Computed values

At the HSE06-D3(BJ)//r²SCAN+rVV10 level, the reaction O-InMe2* + NH2 → O-InMe(CH2)* + NH3 (hydrogen abstraction by a radical; following O-H* + InMe3 → O-InMe2* + CH4; the grafted In is bonded to one O and one OH of the surface) on (101) surface of α-cristobalite SiO₂ with 4.9 Q³ silanols per nm² (1.63 nm² supercell) (remark: not checked against measurements; depends by tenths of an eV on whether the radical is hydrogen-bonded; depends on whether the radical takes a hydrogen bond) shows an energy barrier relative to the adsorbed reactants of 0.43 eV, a ΔE‡ relative to separated reactants of 0.21 eV, a reverse activation energy relative to the adsorbed products of 0.68 eV and an overall barrier Eb (biggest climb from any state to a downstream state, up to and including desorption) of 0.43 eV.